DFT results

Mo2RuCu(110) (P4mm, no. 99), 9.0-Å-thick slab
functional: LDA
remark: doubtful: it includes the strain energy of another functional's geometry
surface energy: 2.36 J/m2

UPdSn (P63/mmc), (10-10) surface, 12.8 Å film
functional: PBEsol
surface energy: 1.39 J/m2

Sc2SbBi(010) (Pbcm, no. 57), 3.6-Å-thick slab
functional: LDA
remark: doubtful: it includes the strain energy of another functional's geometry
surface energy: 0.88 J/m2

Sc4CN (C2/m), (010) surface, 4.9 Å film
functional: r²SCAN+D3(BJ)
surface energy: 2.25 J/m2

AuAg5(110) (P4/mmm, no. 123), 8.2-Å-thick slab
functional: EAM (force field)
surface energy: 0.99 J/m2

CoGa3 (P42/mnm), (100) surface, 9.3 Å film
functional: PET-OMat-S (machine-learned potential)
surface energy: 1.40 J/m2

Pd3AuZn4 (P4/mmm), (110) surface, 10.2 Å film
functional: PBEsol
surface energy: 1.42 J/m2

Nb3B2(101) (P4/mbm, no. 127), 8.7-Å-thick slab
functional: PET-OMat-S (machine-learned potential)
surface energy: 3.14 J/m2